Task: estimate the DFT-r2SCAN result for BaNiAs2 in No. 63.
Answer: average volume per atom 21.6 A^3/atom